mBEEF predicts that rhombohedral PtPdNb3Ta3 (R3, rhombohedral) (remark: doubtful: it includes the strain energy of another functional's geometry) has an energy of mixing from Ta3Nb3Pt2 and Ta3Nb3Pd2 in the R32 structure of -2.239 meV/atom.